DFT results

MgGeAs2 (I-42d)
functional: MACE-MPA-0 (machine-learned potential)
volume: 25.6 A^3/atom

AlB2P3 (P3m1), +1.5% uniaxial strain along [0001]
functional: OFR2
volume: 14.6 A^3/atom